When an ordered monolayer of the thiol C11H25NS (R-SH → RS* + H*, R = 11-aminoundecyl, H* on a surface anion) on clean monoclinic HfO2(001) (2-molecule cell, 2.53 molecules/nm²) is calculated with BEEF-vdW on rev-vdW-DF2 geometries (remark: not checked against measurements; the surface may rebuild to a lower form), the energy change per molecule on reaction of the gas with the uncoated surface (negative if energy is released) is -1.86 eV.
When an O atom (bonded to 3 Ga; to 2 Ga and 1 Zn without the defect; 1.49 Å from the defect) at an O vacancy (charge +2; the missing O was bonded to 3 Ga; nearest metals Ga at 1.7 Å, Ga at 1.9 Å, Ga at 2.5 Å, Ga at 3.3 Å and Zn at 3.3 Å) in a-Ga-Zn-O (cation ratio Ga:Zn = 2:1) is calculated with LAK on r2SCAN geometries (remark: such values missed their lab check; a learned potential made the glass; includes a lasting rearrangement of the glass), the electric quadrupole coupling constant C_Q of the O-17 nucleus is 5.94 MHz.
We ran r²SCAN on an O atom (bonded to 1 In and 3 Ga; 3.13 Å from the defect) at an O vacancy (charge 0; the missing O was bonded to 3 In and 1 Ga; nearest metals Ga at 1.8 Å, In at 2.0 Å, In at 2.0 Å, In at 2.8 Å and In at 3.6 Å) in a-In-Ga-O (cation ratio In:Ga = 1:2) (remark: not checked against measurements; a learned potential made the glass; with the core hole its sign may differ) and found that its O 1s binding energy shift without final-state effects, relative to the O average in the defect-free film is 0.03 eV and its ΔE_B(O 1s, initial state) with respect to the same site in the defect-free cell is -0.03 eV.
We ran PBE0-D3(BJ)/SMD//B3LYP-D4 on the aqueous cleavage of the Si-N bond of Si(OSiH3)2(NH2)-NHSiH3 (a cluster model of silicon oxynitride) by H2F3⁻ (3 further explicit waters, etchant at 1 mol/L, associative path) (remark: this method missed its lab check; the change with temperature is unreliable; probably overstates the barrier, as another protonated group would leave first; ωB97M-V's Si-N barriers are far below those from measured etch rates) and found that its per-bond log10 TST rate (rate in s⁻¹) for 1 M etchant at T = 80 °C is 5.1.
When the aqueous-phase hydrolysis of the Al-O linkage by water in the AlCl2(H2O)-OAl(OH)2(H2O) cluster representing Al2O3 (+3 explicit H2O, pure H2O, hydrolysis) is calculated with ωB97M-V/SMD//B3LYP-D4 (remark: this method missed its lab check; includes the metal's uptake of water; the metal may hold too few waters; forms with a further bridge, which can be much lower, were left out), the G_rel of the reactant complex (RC) at 25 °C, with the infinitely separated reactants set to zero is -42.2 kJ mol⁻¹, the Gibbs energy of the activated complex for aluminum–oxygen bond rupture minus that of the isolated reactants at 25 °C is 5.4 kJ mol⁻¹ and the free energy of the product complex with respect to the isolated reactants at 25 °C is -27.5 kJ mol⁻¹.
We ran RPBE//r2SCAN+rVV10 on the reaction NMe2* + H* → HNMe2 (ligand's removal by adsorbed hydrogen; following HNMe2 → NMe2* + H*) on bare Cu(111) surface (A = 0.88 nm² per surface cell) (remark: not checked against measurements) and found that its reaction energy ΔE_r to the isolated products is -1.00 eV, its reaction energy ΔE before by-product desorption, products adsorbed is -1.02 eV and its E_des (product) is 0.02 eV.
We ran HSE06 on r2SCAN geometries on an H atom (of a hydroxyl; nearest O at 0.973 and 2.11 Å; its O has Zn at 1.92 Å (which has 4 O), Zn at 2.03 Å (5 O), Zn at 2.15 Å (4 O)) at interstitial H (charge +1; as a hydroxyl; nearest metals Zn at 2.4 Å, Zn at 2.5 Å, Zn at 2.7 Å, Zn at 2.8 Å and Ga at 3.1 Å) in amorphous oxide with a metal composition of In:Ga:Zn = 3:1:2 (remark: such values missed their lab check, which had only other elements; a learned potential made the glass) and found that its quadrupolar coupling C_Q(²H) is 0.277 MHz and its EFG asymmetry parameter η is 0.04.
When an In atom (bonded to 6 O at 2.11 to 2.30 Å) in amorphous In-Ga-Zn oxide (In:Ga:Zn = 5:1:6) (defect-free, quenched sample 6) is calculated with r²SCAN (remark: such values missed their lab check, which had only other elements; a learned potential made the glass), the C_Q(¹¹⁵In) is -199 MHz and the EFG asymmetry parameter η is 0.62.
We ran r2SCAN+rVV10 on the reaction Hf-O + HF → Hf-F + H-O of one molecule with one Hf-O bond in La2Hf2O7 in non-crystalline form (at one 2.27 Å bond picked for a low transition state, with the attacked Hf bonded to 6 O, and the leaving O to 2 Hf and 2 La at angles of 90°, 97° and 171° to the bond, in the product) (remark: a learned potential made the glass; other bonds change too; the molecule falls apart with no barrier; the attacked bond doesn't fully break) and found that its q_Bader(attacked Hf) is 2.60 e, its atoms-in-molecules (AIM) net charge of the leaving oxygen is -1.35 e, its Bader charge on the F atom of the molecule is -0.82 e and its atoms-in-molecules (AIM) net charge of the transferred hydrogen is 0.61 e.
When an ordered monolayer of the thiol C18H38S (R-SH → RS* + ½ H2, R = octadecyl) on pristine Ni(111) is calculated with rev-vdW-DF2 (remark: not checked against measurements; a small difference, which magnifies errors), the incremental reaction energy per added molecule (3.85 → 4.81 nm⁻², negative if exothermic) is -3.1 eV and the incremental reaction energy per added molecule (4.81 → 5.50 nm⁻², negative if exothermic) is -3.2 eV.
When the step in which adsorbed MoOCl4 and adsorbed SiCl3 react to give adsorbed MoOCl3 and adsorbed SiCl4 on Si-terminated Mo5Si3(110) is calculated with rev-vdW-DF2 (remark: this method puts whole depositions too far uphill; a bond is so stretched that an adsorbate may be little more than its pieces), the ΔE_r (each adsorbed species calculated separately) is 0.43 eV.
When an O atom (bonded to 4 In; to 3 In and 1 Ga without the defect; 2.25 Å from the defect) at an O vacancy (charge +2; the missing O was bonded to 2 In and 1 Ga; nearest metals In at 2.0 Å, In at 2.3 Å, Ga at 2.5 Å, In at 3.1 Å and In at 3.4 Å) in amorphous In-Ga-Zn oxide (In:Ga:Zn = 2:1:1) is calculated with r²SCAN (remark: not checked against measurements; a learned potential made the glass; includes a lasting rearrangement of the glass; without the cell's charged background, about 0.2 eV higher per unit of positive charge; with the core hole its sign may differ), the O 1s binding energy shift without final-state effects, relative to the O average in the defect-free film is 0.34 eV and the ΔE_B(O 1s, initial state) with respect to the same site in the defect-free cell is 0.28 eV.
We ran HSE on a selenium dopant on an oxygen site in cubic strontium titanium oxide in Pm-3m (Δμ_i = 0 for all elements, relative to the elemental phases) (remark: not checked against measurements) and found that its defect formation enthalpy with the Fermi energy at midgap is 5.73 eV, its lowest-formation-energy charge state at midgap is 0.00 e, its defect formation energy at the valence band maximum (q = +4) is -0.69 eV, its defect formation energy at the valence band maximum (q = +2) is 2.41 eV and its defect formation energy at the valence band maximum (q = 0) is 5.73 eV.
When the product complex of the gas-phase protolysis Nb((CH3)3CN)(N(CH3)2)3 + CH3CH(CH3)OH → Nb(CH3CH(CH3)O)((CH3)3CN)(N(CH3)2)2 + HN(CH3)2 (singlet) is calculated with ωB97X-D3(BJ), the r_H–N (bond formed during the reaction) is 1.02 Å and the MBO of the H–N bond that forms in the reaction is 0.94.
We ran RPBE on r2SCAN geometries on vacancy-assisted potassium migration in Pd2Si (palladium silicide) in P-62m (replacing palladium, with a palladium-site vacancy as its partner) (remark: the same calculation in r2SCAN missed its lab check) and found that its Q at fixed vacancy concentration is 0.68 eV.
We ran harmonic transition-state theory on optB88-vdW//rev-vdW-DF2 on the reaction Al(C2H5)3* + CuCl* → Al(C2H5)3Cl* + Cu* on Al/Cu-terminated θ-CuAl2(101) (remark: the same calculation in rev-vdW-DF2 missed its lab check on barriers; the path's real top is probably higher; only an estimate, as no saddle converged) and found that its log10(k_f/s⁻¹) at 200 °C, per site at unit coverages is 1.6, its log10(k_f/s⁻¹) at 300 °C, per site at unit coverages is 3.4, its log10(k_f/s⁻¹) at 400 °C, per site at unit coverages is 4.7 and its log₁₀(k_−1/s⁻¹), reverse step, per site with θ = 1 for each reacting adsorbate, T = 300 °C is 4.0.
When the reaction Zn-O + HCl → Zn-Cl + H-O of one molecule with one Zn-O bond in Zn2SiO4 in non-crystalline form (avg. over 3 typical bond sites) is calculated with r2SCAN on r2SCAN+rVV10 geometries (remark: the same calculation in r2SCAN+rVV10 missed its lab check on reaction energies; a learned potential made the glass; the search is unsure in glasses with a metal; many such bonds gave no path; at some sites the attacked bond doesn't fully break; at some sites it includes a lasting rearrangement of the glass), the reaction energy ΔE referenced to the isolated molecule and the bare glass, negative if favorable is 0.70 eV.
When *N2H4 → *NH2NH + *H on CH2CHCH2*-precovered Ir(211), 1.8 CH2CHCH2* nm⁻² (in-plane cell area 1.09 nm²) is calculated with harmonic transition-state theory on RPBE//rev-vdW-DF2 (remark: any barrier to entering the layer is left out), the log₁₀ of the reaction probability per gas-surface collision at 300 °C, without blocking by the layer is -3.4.
When F on O's site next to a vacancy of O in HfSiO4 in I41/amd (charge -2, spin 1/2, about Cs symmetry, nucleus: Hf with 6 O at 2.09 to 2.33 Å and 1 F at 2.23 Å, 3.4 Å from the atom with the most spin) is calculated with PBEsol on HSE06 geometries (remark: hardly checked against measurements for such a metal; the orbital term is left out, and may be large; the isotropic part lacks core polarization), the isotropic hyperfine coupling constant of ¹⁷⁷Hf is -11.3 MHz and the axial part (A∥ − A_iso)/2 of the ¹⁷⁷Hf hyperfine tensor is -1.15 MHz.
When gaseous Ti(NHMe)(NMe2)3⁺ (doublet, cation of: tris(dimethylamido)(methylamido)titanium) is calculated with ωB97X-D3(BJ), the minimum Hirshfeld-partitioned net spin population of an N(CH₃)₂ ligand is 0.01 and the maximum spin population on an individual dimethylamide ligand from Hirshfeld analysis is 0.92.
We ran optB86b-vdW on r2SCAN geometries on vacancy-assisted iron migration in Ti2N (dititanium nitride) in P4_2/mnm (replacing titanium, with a titanium-site vacancy as its partner) (remark: not checked against measurements; activation energies built on it missed their lab check) and found that its migration energy in the (001) plane is 2.26 eV, its upper bound on the migration barrier for three-dimensional diffusion is 2.26 eV and its maximum saddle-point energy of the dopant-moving jumps, with the lowest dopant–vacancy pair as zero is 1.96 eV.
We ran RPBE on r2SCAN geometries on vacancy-assisted indium migration in OsAl in Pm-3m (substitutional on the Os site, paired with an Os vacancy, chemical potentials limited by the elemental phases or spontaneous vacancy formation, competing compounds neglected) (remark: the same calculation in r2SCAN missed its lab check; an upper bound; diffusion in real samples may be far faster) and found that its activation energy of diffusion with equilibrium vacancies, Os-rich is 3.89 eV and its activation energy of diffusion with equilibrium vacancies, Al-rich is 3.17 eV.
When an O atom (bonded to 4 In; 3.98 Å from the defect) at interstitial H (charge -1; as H on metal; nearest metals Zn at 1.8 Å, In at 1.9 Å, In at 2.9 Å, In at 3.3 Å and In at 3.4 Å) in amorphous In-Ga-Zn oxide (In:Ga:Zn = 10:1:1) is calculated with r²SCAN (remark: such values missed their lab check; a learned potential made the glass; the structure isn't a minimum in HSE06; usually not the lowest form at this charge; the sign means little, as η is near 1), the electric quadrupole coupling constant C_Q of the O-17 nucleus is 1.60 MHz and the EFG asymmetry parameter η is 0.92.
We ran r²SCAN on an O atom (bonded to 2 In and 2 Zn; 3.02 Å from the defect) at an O vacancy with one H 2.9 Å away (charge -1; as H on metal; the missing O was bonded to 2 Ga and 1 Zn; the metals nearest to the vacant site are In at 2.1 Å, In at 2.1 Å, Zn at 2.2 Å, Zn at 3.3 Å and Ga at 3.4 Å) in amorphous oxide with a metal composition of In:Ga:Zn = 2:1:2 (remark: not checked against measurements; a learned potential made the glass; it may ionize in a larger cell; metals trap two of the electrons, and in HSE06 such forms are almost never as stable as charge +1; includes a lasting rearrangement of the glass; without the cell's charged background, about 0.2 eV higher per unit of positive charge; with the core hole its sign may differ) and found that its O 1s binding energy shift without final-state effects, relative to the O average in the defect-free film is -0.21 eV and its ΔE_B(O 1s, initial state) with respect to the same site in the defect-free cell is 0.05 eV.